Task: estimate the PBE0-D3(BJ)/SMD//B3LYP-D4 result for the silicon nitride wet-etch step in which two HF molecules cleave the Si-N bond of the model cluster Si(NHSiH$_3$)$_2$(NH$_2$)-NH$_2$ in water (1 M pre-complexed etchant, +3 explicit H2O, associative route) (remark: this method missed its lab check; the change with temperature is unreliable; ωB97M-V's Si-N barriers are far below those from measured etch rates).
Answer: log10 of the Eyring rate constant per bond (s⁻¹) at 80 °C and 1 M preassociated etchant 7.5

Task: estimate the HSE06 result for a Ge dangling bond (backed by three Ge) near the interface of SiO2 on Ge(001) (1.1 Å into the Ge from interface 2, total charge 0, reaction: Ge• + HF → Ge-F + H) (remark: one path at one site in one model; a route with other bond changes is lower; not checked against measurements).
Answer: E$_a$,fwd 2.36 eV and activation energy of the reverse reaction 0.48 eV

Q: What does ωB97X-D3(BJ) give for the first-order saddle point on the gas-phase protolysis pathway from WH$_2$Br$_3$ + H$_2$ to WH$_3$Br$_2$ + HBr (on the doublet potential energy surface)?
A: The breaking W–Br bond length is 2.82 Å, the Mayer bond order for the W-Br bond being cleaved is 0.39, the breaking H-H bond distance is 1.43 Å, the Mayer bond-order index for the dissociating H-H bond is 0.08, the length of the forming W–H bond is 1.73 Å and the Mayer bond order of the incipient W···H bond is 0.80.

Q: What does r2SCAN+rVV10 give for a ferroelectric o-phase (Pca21) Hf$_{0.5}$Zr$_{0.5}$O$_2$ (001) layer between two grounded Ti-terminated TiN (111) contacts (8 cation planes thick, ordered alloy, rock-salt TiN strained to fit the film, single domain, polarization counted from cubic fluorite, with Ga in place of all the outermost cations and 1/2 O removed for each outermost cation at its top interface, polarized toward the top interface, at the interface that the polarization points away from) (remark: not checked against measurements; an interface reacted)?
A: The N$_{contacts}$/A for O(film)–Ti(electrode) is 22.7 per nm², the shortest O(film)–Ti(electrode) distance is 2.08 Å, the mean contact distance between the film's oxygen and the electrode's titanium atoms is 2.16 Å, the N$_{contacts}$/A for Zr(film)–Ti(electrode) is 12.6 per nm², the shortest Zr(film)–Ti(electrode) distance is 2.93 Å and the mean contact distance between the film's zirconium and the electrode's titanium atoms is 3.43 Å.

Task: estimate the HSE06 on r2SCAN geometries result for an O atom (bonded to 2 In and 1 Ga; 3.89 Å from the defect) at interstitial H (charge -1; as H on metal; nearest metals Ga at 1.8 Å, In at 2.0 Å, In at 2.7 Å, Ga at 3.2 Å and In at 3.4 Å) in amorphous In-Ga oxide (In:Ga = 1:2) (remark: such values missed their lab check; a learned potential made the glass; usually not the lowest form at this charge).
Answer: C_Q (e²qQ/h) of ¹⁷O 6.34 MHz

Q: What does r2SCAN give for an O atom (bonded to 2 In and 1 Ga; to 2 In and 2 Ga without the defect; 3.04 Å from the defect) at interstitial H (charge +1; as a hydroxyl; nearest metals In at 2.6 Å, In at 2.7 Å, In at 2.7 Å, Zn at 2.9 Å and Ga at 2.9 Å) in amorphous In-Ga-Zn-O (In:Ga:Zn = 5:1:6) (remark: such values missed their lab check; a learned potential made the glass; includes a lasting rearrangement of the glass)?
A: The C_Q (e²qQ/h) of ¹⁷O is 3.58 MHz and the asymmetry parameter η of the electric field gradient tensor is 0.71.

Q: What does RPBE on r2SCAN+rVV10 geometries give for a shorted capacitor of polar (Pca21) ZrO2 (001) between Mo(110) electrodes (8 cation planes thick, bcc Mo strained to fit the film, abrupt single-domain model, polarization counted from cubic fluorite, with 1/2 O added for each outermost cation at its top interface, at the bottom electrode) (remark: the same calculation in r2SCAN+rVV10 missed its lab check; includes any change in the interface's bonding)?
A: The change in electron barrier height on polarisation reversal (pointing away from the electrode minus towards it) is -0.06 eV.

Task: estimate the r2SCAN-D4//ωB97X-D3(BJ) result for the gas-phase dissociative electron attachment e⁻ + AsH(OiPr)2 → AsH(OiPr) + OiPr⁻ (remark: not checked against measurements).
Answer: thermochemical reaction threshold ΔE(0 K) 1.27 eV

Task: estimate the PBEsol on HSE06 geometries result for an O–Se defect pair ($\mathrm{O_{As}}$–$\mathrm{Se_{As}}$) in cubic GaAs (charge +1, spin 1/2, about Cs symmetry, nucleus: As with 4 Ga at 2.43 to 2.46 Å, 6.32 Å from the atom with the most spin) (remark: this charge is never the stable one; rough, as it's sensitive to the k-mesh).
Answer: arsenic-75 quadrupolar coupling constant C$_Q$ 19.5 MHz

Task: estimate the r2SCAN result for germanium-doped Hf$_{0.75}$Zr$_{0.25}$O$_2$ in the polar Pca2_1 phase, Ge on 3.12% of cation sites (stress-free, one Hf$_{23}$Zr$_8$GeO$_{64}$ SQS, monodomain, 1 = long axis, 3 = polarization direction with fluorite as the nonpolar reference) (remark: not checked against measurements).
Answer: e$_{33}$ -1.47 C/m², e$_{31}$ -2.28 C/m², e$_{32}$ -1.63 C/m², e$_{15}$ -0.42 C/m² and e$_{24}$ 0.69 C/m²

Task: estimate the r2SCAN ΔSCF on r2SCAN+rVV10 geometries result for a surface Zr atom (bonded to 6 O, and to C of the adsorbate; 1.2 Å below the adsorbate-free surface's top heavy atom) beside intact adsorbed MgCp2 on hydroxylated m-ZrO$_2$($\bar{1}$11) at a bridging OH coverage of 4.5 nm⁻² (adsorption density 0.75 nm⁻²) (remark: its lab check passed, but had no case like this; partly dissociated, with a bond stretched by over 18%; a bond of the surface opens; less sure for a transition metal in a compound).
Answer: Zr 3d5/2 CLS in the initial-state approximation, relative to the substrate peak 0.26 eV

Q: What does HSE06 give for a Be–Li defect pair ($\mathrm{Be_{Ga}}$–$\mathrm{Li_{Ga}}$) in monoclinic Ga$_2$O$_3$ (charge 0, spin 1/2, on the Ga site with 4 O at a mean 1.84 Å and the Ga site with 4 O at a mean 1.84 Å, about C1 symmetry, nucleus: Ga with 4 O at 1.82 to 1.86 Å, 3.14 Å from the atom with the most spin) (remark: the isotropic part lacks core polarization)?
A: The Fermi contact term for ⁶⁹Ga is -41.0 MHz and the Ga-69 dipolar hyperfine constant A$_{dip}$ (A∥ = A$_{iso}$ + 2A_dip) is 0.67 MHz.

Q: What does r2SCAN molecular dynamics give for one impact of a neutral 25 eV Xe atom on monolayer WSe$_2$ (incident along the normal, aimed at a point 0.1 Å from the highest W atom, on a line that passes 1.84 Å from Se at the top and 1.87 Å from Se at the top, slab at 0 K) (remark: not checked against measurements; one trajectory, not a mean)?
A: The E$_{kin}$(reflected Xe) is 3.95 eV, the percentage of initial kinetic energy retained by the reflected xenon is 15.8 %, the off-normal exit angle of the reflected Xe projectile is 5 degrees and the change in flight direction of the Xe projectile on reflection is 175 degrees.

Q: What does r2SCAN+rVV10 give for the reaction O-H* + ZrCl4 → O-ZrCl3* + HCl (first ligand exchange) on hydroxylated α-Al2O3(0001), with 5.1 terminal OH and 5.1 bridging OH per nm² (1.37 nm² cell) (remark: this method missed its lab check on barriers; other bonds change too)?
A: The transition-state energy above the adsorbed reactants is 1.10 eV and the overall activation energy (maximum energy increase from any state to any later state, including desorption) is 1.30 eV.

Task: estimate the HSE06 ΔSCF on r2SCAN+rVV10 geometries result for an N atom (in a molecule with no bond to the surface; bonded to 2 C and Mo; one of 2 alike) of intact adsorbed Mo(NtBu)2(NMe2)2 on silylated SiO$_2$ (α-cristobalite, (101) face) with 2.4 –OSi(CH₃)₃ and 2.4 residual OH per nm² (adsorption density 0.61 nm⁻²) (remark: not checked against measurements; one of several forms of this termination).
Answer: core-level N 1s binding-energy shift relative to N bonded to 2 C and Mo in gaseous Mo(NtBu)2(NMe2)2 -0.84 eV

Q: What does rev-vdW-DF2//r2SCAN+rVV10 give for 4H-SiC(000-1), with one H on each top C atom, after replacing 6.1 H per nm² by Cl (0.98 nm² cell) (remark: on the hexagonally stacked one of this polytype's two terraces; r2SCAN+rVV10 missed its lab check on level shifts)?
A: The ΔV$_{vac}$ relative to the unmodified surface, referenced to the bulk-like potential in the slab interior is 1.84 eV.

Q: What does HSE06 give for substitutional Ti on the Bi site ($\mathrm{Ti_{Bi}}$) in rhombohedral Bi$_2$Se$_3$ (space group R$\bar{3}$m) (remark: spin-orbit coupling matters here, and is left out; less sure for a partly filled d or f shell; this method missed its lab check)?
A: The ε(+/0) − E$_v$ is 0.54 eV and the E$_c$ − ε(+/0) is 0.30 eV.

Task: estimate the PBEsol result for the band of the twist of NH2 bonded to Hf and Si (mixed with the wag of NH2 bonded to Hf and Si; one mode per cell) at the reacting site after the step N-H* + HfI4 → N-HfI3* + HI on β-Si3N4(0001) with 6.0 NH2 and 6.0 NH per nm² (1.5 nm² cell) (remark: not checked against measurements; the product may have lower forms).
Answer: surface-normal component of the infrared intensity per cell 5.6 km/mol

Q: What does r2SCAN+rVV10 give for sphalerite-type GaN with Sr and Zr occupying 12.5% and 12.5% of the cation sublattice, respectively (stress-free, Ga$_{36}$Sr$_6$Zr$_6$N$_{48}$ SQS supercell, one configuration) (remark: not checked against measurements; sensitive to the k-mesh or electronic state)?
A: The energy above the wurtzite phase is 42.6 meV per formula unit.

Q: What does ωB97M-V/SMD//B3LYP-D4 give for the aqueous cleavage of the Si-O bond of Si(OH)2-O in the ring Si(OH)2O(SiH2O) (a cluster model of strained SiO2) by two HF (1 M pre-complexed etchant, +3 explicit H2O, associative route) (remark: this method missed its lab check)?
A: The relative Gibbs energy of the pre-reactive complex (25 °C, separated reactants as zero) is 23.3 kJ/mol, the ΔG‡(TS1) relative to separated reactants (Si–F formation + 4 H transfers, 25 °C) is 32.6 kJ/mol, the ΔG of the adduct intermediate with respect to the separate reactants at 25 °C is -9.7 kJ/mol and the relative Gibbs energy of the post-reaction complex (25 °C, separated reactants as zero) is -95.3 kJ/mol.

Task: estimate the r2SCAN result for an O atom (bonded to 2 In, 1 Ga and 1 Zn; 3.91 Å from the defect) at an O vacancy holding two H (charge 0; as two H on metals; the missing O was bonded to 2 In and 1 Zn; nearest metals Zn at 2.0 Å, In at 2.1 Å, Zn at 2.9 Å, In at 3.1 Å and Zn at 3.4 Å) in amorphous In-Ga-Zn-O (In:Ga:Zn = 2:1:2) (remark: not checked against measurements; a learned potential made the glass; includes a lasting rearrangement of the glass; with the core hole its sign may differ).
Answer: initial-state ΔBE(O 1s) vs. the O mean in the defect-free film 0.57 eV and initial-state contribution to the O 1s binding energy shift, referenced to the same atom with no defect present 0.09 eV

Q: What does ωB97M-V//r2SCAN+rVV10 give for the reaction Ga* + 3 F* + 3 HCOOH(g) → Ga vacancy + Ga(HCOO)3(g) + 3 HF(g) at a top Ga atom (originally bonded to 5 F) on non-crystalline GaF$_3$ (simulation cell with a 1.39 nm² cross-section parallel to the surface) (remark: r2SCAN+rVV10 missed its lab check on which materials etch; one site of one small amorphous model)?
A: The overall ΔE per removed atom is 2.33 eV.

Task: estimate the rev-vdW-DF2 result for a 2-atom Nb cluster on monolayer 1T-HfS2 (lowest form found, unreacted with the surface) (remark: the same calculation in r2SCAN+rVV10 missed its lab check).
Answer: E$_b$ = [n E$_{adatom}$/slab − E$_{cluster}$/slab − (n − 1) E$_{slab}$]/n -0.04 eV, energy cost of splitting off one atom as an isolated adatom -0.08 eV and E/atom above the bulk metal 2.16 eV

Q: What does TASK give for interstitial hydrogen near the interface between Si$_2$N$_2$O and Si(001) (amorphous Si$_2$N$_2$O layer, 4.5 Å away from interface 2, bonded to 1 nitrogen atom(s) when the charge is +1 and 1 when it is -1) (remark: one site in one model; one charge is only metastable; its depth differs with its charge; the same calculation in HSE06 missed its lab check)?
A: The energy of the +1/0 charge transition level above the valence-band maximum of silicon is 3.93 eV.